When a neutral native niobium interstitial (Nbᵢ) in tetragonal SrNbIr₂Al [I-4m2, tetragonal] (25-atom cell) is calculated with PBEsol, the N(E) within ~0.4 eV of EF is 0.687 states/eV per atom. We ran HSE06 on a neutral arsenic monovacancy (VAs) in trigonal Hf₆CuAs₂ [P31m, trigonal] (27-atom cell) and found that its N(E) within ~0.4 eV of EF is 0.571 states/eV per atom. When neutral tin on the lead site (SnPb) in orthorhombic Rb₄Zn₂PbSn [Amm2, orthorhombic] (32-atom cell, from the pure elements) is calculated with PBEsol, the E_form is -0.26 eV. When Zr2FePtSbAs [Cc] is calculated with r²SCAN, the V/N is 19.2 Å^3/atom. We ran r²SCAN on tetragonal Hf₅MnRh₄ [P4/mmm, tetragonal] and found that its cell parameter a is 3.214 Å, its c-axis lattice parameter is 16.31 Å, its ρ is 13.39 g/cm3, its average nearest-neighbor distance is 2.777 Å and its separation of the closest pair of atoms is 2.731 Å. We ran MS-B86bl on a neutral zirconium monovacancy (VZr) in trigonal ordered Hf₀.₇₅Zr₀.₂₅P [P3m1, trigonal] (32-atom cell) and found that its N(E) within ~0.4 eV of EF is 0.328 states/eV per atom. We ran PBEsol on molybdenum incorporated on the arsenic sublattice (MoAs) in trigonal BaPtAs₂O₈ [P-3, trigonal] (1 in 6) and found that its substitution energy E_sub is -1.86 eV. We ran BLYP on a (100)-oriented surface of orthorhombic PdAg₃ [Pmmn, orthorhombic] (9.3 Å film) and found that its N(E) within ~0.2 eV of EF is 0.319 states/eV per atom. We ran r2SCAN+SOC on rhombohedral SrCuBi [R3m, rhombohedral] (remark: doubtful: it includes the strain energy of another functional's geometry) and found that its formation enthalpy is -0.54 eV/atom. When the (100) surface of GeSi3 [Pmmn] (11.7 Å film, hydrogen-capped) is calculated with HSE06, the electron affinity is 3.37 eV. We ran PBEsol on lithium incorporated on the sodium sublattice (LiNa) in monoclinic sodium yttrium diphosphate (NaYP₂O₇) [P2₁, monoclinic] (1 in 4) and found that its cell parameter a is 7.080 Å, its cell length b is 5.281 Å, its c-axis lattice parameter is 8.703 Å, its mean distance between the dopant and its 6 nearest neighbours is 2.463 Å and its ΔV_atom/V_atom is -1.358 %. We ran r²SCAN on the (100) surface of Sc6CN2 [C2/m] (6.9 Å film) and found that its work function is 2.66 eV. Experimentally, KF (Fm-3m) has an ionisation energy of 10.44 eV (photoelectric threshold). When a (110)-oriented surface of CsCl-type potassium fluoride (13.5 Å film) is calculated with WC, the ionization potential (IP) is 5.21 eV. When Ti2Cr2CuTe8 [Imm2] is calculated with r²SCAN, the magnetic moment per atom is 0.45 μB per atom. When S substituting for Cr in C40 CrSi2 [P6222] (1 in 9) is calculated with PBEsol, the substitution energy E_sub is 4.45 eV. We ran PET-MAD-S 1.6 (machine-learned potential) on MgLaCuZn [F-43m] (remark: without LO-TO splitting) and found that its top zone-centre optical mode is 181 cm^-1. We ran r²SCAN on a neutral zinc monovacancy (VZn) (site 3 of 3) in monoclinic Mg₂Zn₃Se₃Te₂ [Cm, monoclinic] (30-atom cell) and found that its average nearest-neighbor outward relaxation at the defect site is -0.073 Å and its maximum host-atom displacement is 0.283 Å. We ran PET-OMat-S (machine-learned potential) on a neutral Pd-on-Se antisite (site 3 of 3) in Ta2PdSe6 [C2/m] (27-atom cell, from the pure elements) (remark: doubtful: it includes the strain energy of another functional's geometry) and found that its E_form is 1.35 eV. When a neutral rhodium monovacancy (VRh) (site 4 of 4) in rhombohedral SrLa₃Rh₈ [R3m, rhombohedral] (36-atom cell, from the pure elements) is calculated with r²SCAN, the E_form is 1.86 eV. When zinc incorporated on the indium sublattice (ZnIn) (site 2 of 3) in orthorhombic Hf₆In₅Sb [Cmmm, orthorhombic] (1 in 15) is calculated with r²SCAN, the cell parameter a is 4.378 Å, the cell length b is 13.34 Å, the c-axis lattice parameter is 8.741 Å, the mean distance between the dopant and its 12 nearest neighbours is 3.069 Å and the ΔV_atom/V_atom is -0.870 %. When a (010)-oriented surface of orthorhombic YRhGa [Pnma, orthorhombic] (8.5 Å film) is calculated with r²SCAN, the E_surf is 1.47 J m-2. We ran PBEsol on tetragonal Ti₂VSn [P4/mmm, tetragonal] and found that its V/N is 16.5 Å^3/atom. We ran LDA on manganese incorporated on the cobalt sublattice (MnCo) in CsCl-type cobalt monosilicide (1 in 16) (remark: doubtful) and found that its substitution energy E_sub is -0.20 eV. When a (110)-oriented surface of monoclinic Mg₃MoN₄ [C2/m, monoclinic] (11.2 Å film) is calculated with LDA, the computed minimum direct band gap is 1.707 eV.